First-principles data

Q: What does r2SCAN+rVV10 give for CsSe<sub>4</sub> (space group Pbcm)?
A: The ρ is 4.54 g/cm3, the energy relative to competing phases is -7 meV per atom and the atomization energy per atom is 2.85 eV per atom.

Q: What does r2SCAN meta-GGA give for Cu8Ag (space group I4/mmm)?
A: The bulk modulus K is 154 GPa.

Q: What does r2SCAN meta-GGA give for Y<sub>2</sub>CuGe<sub>4</sub> (space group P-1)?
A: The average volume per atom is 19.7 A^3/atom.

Q: What does r2SCAN meta-GGA give for NdNiC<sub>2</sub> (space group Amm2)?
A: The average volume per atom is 13.2 A^3/atom.

Task: estimate the r2SCAN meta-GGA result for SmMn<sub>7</sub>O<sub>12</sub> (space group Im-3).
Answer: average volume per atom 10.2 A^3/atom

Q: What does HSE06 hybrid DFT give for FeS2Cl5 (space group P1)?
A: The calculated smallest direct band-gap energy E<sub>g</sub>,dir is 3.06 eV.

Q: What does r2SCAN meta-GGA give for LaRuSi2 (space group P21/m)?
A: The average volume per atom is 19.1 A^3/atom.

Q: What does r2SCAN meta-GGA give for Cd<sub>2</sub>ZnSe<sub>2</sub>S (space group Cmc2<sub>1</sub>)?
A: The magnetic moment per atom is 0.00 μ_B/atom.

Q: What does HSE06 hybrid DFT give for Li<sub>2</sub>Mo<sub>3</sub>S<sub>4</sub> (space group P1)?
A: The calculated energy band gap is 2.13 eV.

Task: estimate the the relaxation of a second structure type (r2SCAN) result for half-Heusler NbCoSb.
Answer: DFT bandgap change ΔE<sub>g</sub> on going to the ZrBeSi-type phase 0.00 eV and change in volume ΔV/V<sub>0</sub> upon adopting the ZrBeSi prototype structure -6.4 %

Q: What does r2SCAN meta-GGA give for the NaLiV<sub>2</sub>O<sub>6</sub> (110) surface (space group C2/c)?
A: The VBM depth below vacuum is 7.21 eV.

Q: What does r2SCAN meta-GGA give for the Fe<sub>8</sub>Co<sub>2</sub>Cu (100) surface (space group C2/m)?
A: The γ<sub>surf</sub> is 2.42 J/m2.